At the DFT-r2SCAN level, hexagonal LaMn6Sn2Ge4 (space group P6/mmm) (remark: the magnetic order is undecided) shows a magnetic moment of 0.00 μB/atom.